Computed values

1. CaLaNi2C4 (Amm2): r²SCAN shear modulus 82 GPa, E-modulus 203 GPa